Simulation summary

RPBE//rev-vdW-DF2 predicts that Al(CH3CH(CH2)CH3)(EtCp) adsorbed on Al-terminated NiAl(100) (remark: the same calculation in rev-vdW-DF2 missed its lab check; an adsorbate's ring lies on the surface, and has nearly left its metal; some starts fell apart, so it may be short-lived) has an E_f [reference phases: Al(s), CH4(g), H2(g)] of 10.44 eV.

hybrid DFT (HSE06) gives the Sn-N pair (Sn_In–N_O) in InGaZnO4 [P2/m] (ordered cation sublattice, In site [6 O, avg. 2.19 Å] and O site [1 Ga + 3 In, avg. 2.15 Å], net moment 1 μB (charge +3) and 2 μB (charge +2), charge +2 in a metastable configuration) (remark: it has rearranged away from the named sites; one charge is never the lowest (negative U); the pair isn't bound at some charges; from an extrapolated curve; such values missed their lab check) an E(q = +2, Req of q = +3) − E(q = +2, Req of q = +2) of 0.96 eV.

DFT (r2SCAN) gives an O atom (bonded to 2 In and 1 Zn; 2.66 Å from the defect) at interstitial H (charge -1; as H on metal; nearest metals Ga at 1.6 Å, Ga at 1.9 Å, Zn at 3.1 Å, In at 3.1 Å and Ga at 3.4 Å) in amorphous In-Ga-Zn oxide (In:Ga:Zn = 2:1:2) (remark: such values missed their lab check; a learned potential made the glass; usually not the lowest form at this charge; includes a lasting rearrangement of the glass) a ¹⁷O NMR quadrupolar coupling parameter C_Q of 2.48 MHz and a ηQ of 0.79.

r2SCAN+rVV10 on rescaled rev-vdW-DF2 geometries gives a layer of atomic O on the Ru/Si-terminated CsCl-type RuSi(110) surface (O at a coverage of 9.6 × 10¹⁸ atoms m⁻²) (remark: the same calculation in rev-vdW-DF2 missed its lab check on pure metals; the layer reconstructs the surface, and other reconstructions may be lower; metastable, as a structure with another adatom moved lies lower) a layer adsorption energy per O atom, referenced to H2O(g) minus H2(g), exothermic negative of -0.34 eV.

r2SCAN+rVV10 predicts that the reaction NH2(g) + H* → NH3(g) (abstraction by a radical) at a surface N adatom on H-covered InN(0001)-2×2 with N adatoms (1.30 nm² cell) (remark: the surface has already gained unpaired spins) has a zero-point energy correction to the activation energy from the adsorbed state of -0.12 eV and a zero-point correction to E_ads before reaction of 0.19 eV.

rev-vdW-DF2 gives the reaction NH3* + I* → NH2* + HI* on Al/Cu-terminated η2-CuAl(001) (axes b < c < a) a N-H bond length in the transition state (breaking bond) of 2.74 Å, a transition-state H–I distance for the bond being formed of 1.66 Å, a modulus of the imaginary harmonic frequency of the transition structure on a rigid slab of 365 cm⁻¹, a transition-state net Bader charge of the adsorbate of -0.85 e and a ZPE difference between transition state and initial state of -0.23 eV.

r2SCAN-D4//ωB97X-D3(BJ) predicts that gaseous Ti(SiMe3)(OMe)3 (name: trimethoxo(trimethylsilyl)titanium) (remark: not checked against measurements) has a vertical ionisation energy (VIE) of 7.19 eV, an adiabatic IE with rearrangement upon ionization of 5.59 eV, an adiabatic electron affinity (AEA) of 0.42 eV and an E(neutral) − E(anion) at the anion's equilibrium geometry of 1.13 eV.

r2SCAN+rVV10 predicts that the etch step (*Ge)2(*SiH)Ge• + HF(g) → (*Ge)2(*SiH)GeF + H(g) (the dangling bond taking F from HF) on Si0.5Ge0.5(100)-2×1 with one H saturating the dangling bond of each dimer atom (supercell cross-section 1.22 nm²) (remark: one random arrangement of the alloy) has a zero-point energy correction to the reaction energy from separated reactants to separated products of -0.19 eV.

LAK on r2SCAN geometries predicts that an O atom (bonded to 3 In and 1 Zn; 2.88 Å from the defect) at interstitial H (charge -1; as H on metal; nearest metals Ga at 1.9 Å, In at 1.9 Å, Ga at 3.0 Å, Ga at 3.2 Å and Ga at 3.3 Å) in amorphous oxide with a metal composition of In:Ga:Zn = 2:3:1 (remark: such values missed their lab check; a learned potential made the glass; usually not the lowest form at this charge) has a ¹⁷O NMR quadrupolar coupling parameter C_Q of -3.03 MHz.

DFT (r2SCAN) gives an O atom (bonded to 3 In and 1 Zn; 3.22 Å from the defect) at an O vacancy holding one H (charge -1; as H on metal; the missing O was bonded to 2 In, 1 Ga and 1 Zn; nearest metals In at 2.0 Å, In at 2.2 Å, Zn at 2.5 Å, Ga at 3.0 Å and Zn at 3.1 Å) in amorphous oxide with a metal composition of In:Ga:Zn = 2:1:3 (remark: such values missed their lab check; a learned potential made the glass; metals trap two of the electrons, and in HSE06 such forms are almost never as stable as charge +1) a ¹⁷O NMR quadrupolar coupling parameter C_Q of 2.62 MHz and a ηQ of 0.46.

PBEsol on HSE06 geometries gives the H-Li pair (H_i–Li_Ga) in monoclinic Ga2O3 (charge 0, spin 1/2, on the Ga site with 4 O at a mean 1.84 Å, about C1 symmetry, nucleus: Ga with 4 O at 1.82 to 1.86 Å, 3.3 Å from the atom with the most spin) (remark: the isotropic part lacks core polarization) a gallium-69 contact hyperfine constant of -22.8 MHz and a ⁶⁹Ga anisotropic hyperfine parameter b (A∥ = a + 2b) of 0.68 MHz.

HISS predicts that the Si dangling bond backed by Si_2O, with added NH2, in the interface region of HfO2 on a Si(001) substrate (at a depth of 0.6 Å in Si, measured from interface 2 between its lower (001) face and HfO2) (remark: one site in one model; shallow levels aren't counted; a lower structure may be missing; the passivant also bonds to other atoms; its depth differs with its charge) has a charge state stable for all Fermi levels in the Si band gap of 0.00 e.

optB88-vdW//rev-vdW-DF2 predicts that the reaction HI* → H* + I* on Ru(0001) precovered with 1.3 dmbd per nm² (1.59 nm² cell, dmbd: 2,3-dimethylbutadiene) (remark: the same calculation in rev-vdW-DF2 missed its lab check on clean surfaces' barriers) has an energy barrier for the surface reaction from the adsorbed initial state of 0.26 eV and a reverse reaction barrier with respect to separately adsorbed products of 2.39 eV.

r2SCAN+rVV10 predicts that a Fe substitutional on Mg (Fe_Mg) in ordered Mg0.75Cd0.25Te [P-43m] (alloy with ordered site occupancies) has a number of unpaired electrons (q = +1) of 5, a number of unpaired electrons (q = 0) of 4, a number of unpaired electrons (q = -1) of 3, an on-site magnetic moment of Fe in the +1 charge state, integrated over the PAW sphere of 3.67 μB, an on-site magnetic moment of Fe in the 0 charge state, integrated over the PAW sphere of 3.43 μB and an on-site magnetic moment of Fe in the -1 charge state, integrated over the PAW sphere of 2.79 μB.

transition-state theory on r2SCAN+rVV10 predicts that the etch step Br2(g) → Br (on a further Ge) + Br (on the site's own Ge), with the surface's Ge-Ge and Ge-Ge (the named bond) parted (the first reaction of Br2 near the Ge-Ge back bond of (*Ge)2GeBr2; once the site has reacted with 1 HBr) on Ge(111), with one H on each top Ge atom (1.25 nm² cell) (remark: this method missed its lab check on barriers; a lower path may exist; another bond may react more easily) has a log10 of the reaction rate per free site (s⁻¹) from the gas at 1 Torr and 25 °C of -2.9, a log10 of the reaction rate per free site (s⁻¹) from the gas at 1 Torr and 250 °C of -0.6, a log10 of the reaction rate per free site (s⁻¹) from the gas at 1 Torr and 600 °C of 0.8, a log10 of the first-order rate constant in s⁻¹ for reaction of the adsorbed reactant at 25 °C of 0.2, a log10 of the first-order rate constant in s⁻¹ for reaction of the adsorbed reactant at 250 °C of 5.6 and a log10 of the first-order rate constant in s⁻¹ for reaction of the adsorbed reactant at 600 °C of 8.5.

DD-PBE0 on HSE06 geometries predicts that the Sc-N pair (Sc_Hf–N_O) in ferroelectric orthorhombic HfO2 (charge +3, spin 1/2, on the O site with 3 Hf at a mean 2.10 Å, about C1 symmetry, nucleus: Sc with 6 O at 1.96 to 2.27 Å and 1 N at 2.29 Å, part of the defect, 2.29 Å from the atom with the most spin) (remark: transition-metal guests' couplings missed their lab check; the electron may be partly the host's own) has an isotropic ⁴⁵Sc hyperfine coupling constant A_iso of -18.4 MHz and an axial ⁴⁵Sc HFC parameter b (A∥ = A_iso + 2b) of 3.57 MHz.

RPBE on r2SCAN geometries gives Hf diffusing by the vacancy mechanism in NiSi2 [Fm-3m] (substitutional on the Ni site, paired with V_Ni) (remark: not checked against measurements; activation energies built on it missed their lab check) an Em (3D) of 2.92 eV and a peak energy of the highest impurity–vacancy exchange step, measured from the most strongly bound impurity–vacancy pair of 2.92 eV.

harmonic transition-state theory on rev-vdW-DF2 gives the loss of one H atom from adsorbed Hf(NH3)I4 to the Hf/N-terminated HfN(100) surface, leaving Hf(NH2)I4* and H* (remark: this method missed its lab check on barriers; a much lower path may exist) a log₁₀ of the forward rate constant kf (s⁻¹) at 200 °C of -4.4, a log₁₀ of the forward rate constant kf (s⁻¹) at 300 °C of -1.6, a log₁₀ of the forward rate constant kf (s⁻¹) at 400 °C of 0.5 and a log10 of the site-normalized backward rate constant in s⁻¹ at unit coverages, 300 °C of -6.1.

RPBE ΔSCF on r2SCAN+rVV10 geometries predicts that a surface Si atom (bonded to Si and 4 Ti, and to Ta of the adsorbate; level with the adsorbate-free surface's top heavy atom) beside intact adsorbed Ta(NtBu)(NEt2)3 on pristine (001) facet of C54-type TiSi2 (surface coverage 0.64 nm⁻²) (remark: its lab check passed, but had no case like this; the thin slab distorts; the surface is metastable, as it has a lower form; partly dissociated, with a bond stretched by over 18%; at best metastable, as a reacted form is lower; a bond of the surface opens) has a Si 2p3/2 binding energy (referenced to the Fermi level, calibrated to one measured line) of 99.06 eV and a Si 2p3/2 binding energy shift relative to the substrate peak of -0.02 eV.

DFT (r2SCAN) predicts that Si [P63/mmc] (hexagonal-diamond structure, in shear on (0001) along [2-1-10], other stresses relaxed) has a lowest phonon frequency at 24.5% shear strain (small-supercell wavevectors, translational modes excluded, negative if imaginary) of 2.07 THz.

r2SCAN+rVV10//rev-vdW-DF2 gives SiH2CH3 adsorbed on Si-terminated tetragonal WSi2(112) precovered with 14.5 Si per nm² (1.24 nm² cell) (remark: the same calculation in rev-vdW-DF2 missed its lab check on clean surfaces; the search may have missed a lower arrangement of the layer) an E_f [CH4(g)/SiH4(g)/H2(g) reference] of -0.82 eV.

r2SCAN+rVV10 gives a surface Al atom (bonded to 3 Al, and to F and N of the adsorbate; 1.1 Å above the adsorbate-free surface's top heavy atom) beside reacted NF3 (split into N (on Al) and 3 × F (on Al)) on clean Al(111) (surface coverage 0.91 nm⁻²) (remark: other products may be lower) a smallest bonded Al–Al distance of 2.72 Å, a d_max(Al–Al) of 2.85 Å, an Al–F(ads) bond length of 1.66 Å and an Al–N(ads) bond length of 1.88 Å.

transition-state theory on r2SCAN+rVV10 predicts that the reaction Si-O + CH3OH → Si-OCH3 + H-O of one molecule with one Si-O bond in Si27C18O45H54 model of porous organosilicate glass (SiCOH) with two methyls for every three silicon atoms (single typical site: bond length 1.61 Å, Si under attack with 4 O neighbors, departing O with 2 Si neighbors and a bond angle of 143°) (remark: not checked against measurements; the glass is a bond-switching model; the highest of 2 saddles; rough, as the saddle's unstable mode wasn't resolved; no tunnelling or back reaction) has a log10 of the attempt frequency in s⁻¹ at 25 °C, including the zero-point energy factor of 11.5, a base-10 logarithm of the unimolecular rate constant in s⁻¹ for reaction of the pre-reactive complex at 400 °C of -1.8, a log10 per-bond rate (s⁻¹, equilibrated with 1 bar of gas, 400 °C) of -5.7, a log10 of the attempt frequency in s⁻¹ at 400 °C, including the zero-point energy factor of 11.3, a base-10 logarithm of the unimolecular rate constant in s⁻¹ for reaction of the pre-reactive complex at 900 °C of 3.8 and a log10 per-bond rate (s⁻¹, equilibrated with 1 bar of gas, 900 °C) of -1.3.

PBEsol ΔSCF on HSE06 geometries gives an O atom (bonded to 3 Zr at 2.06 to 2.35 Å; 2.5 Å from the defect's centre; 3.8 Å into the amorphous Hf0.5Zr0.5O2 from the SiO2/Hf0.5Zr0.5O2 interface nearest the channel's lower face) at an O vacancy (charge +2; 2.8 Å into the amorphous Hf0.5Zr0.5O2 from the SiO2/Hf0.5Zr0.5O2 interface nearest the channel's lower face) in a stack of Hf0.5Zr0.5O2/SiO2 on Si(001) (remark: atoms' shifts narrowly missed their lab check; one small model of the interface; atoms move off their sites; the defect has rebonded away from its first site; a final state kept from drawing electrons into an empty level; without the defect, a final state kept from drawing electrons into an empty level) an O 1s core-level shift (CLS) referenced to the same atom in the defect-free cell of 0.19 eV, an O 1s initial-state shift referenced to the same atom without the defect of 0.11 eV and a final-state (screening) contribution to the O 1s binding energy shift relative to the same atom in the defect-free structure of 0.08 eV.